Calculated properties

r2SCAN gives La2CuSiN (P21/m) an average imaginary part of the interband relative permittivity (800–2500 nm) of 15.
r2SCAN predicts that recoil-free γ-ray resonance absorption by tin-119 in Zr$_5$Sn$_3$O (No. 193) has a Sn IS vs. CaSnO$_3$ or SnO$_2$ of 1.68 mm/s, a Sn quadrupole splitting of 1.33 mm/s, an electric field gradient V$_{zz}$ at Sn of -14.1 ×10²¹ V/m² and an EFG asymmetry parameter η at the Sn site of 0.94.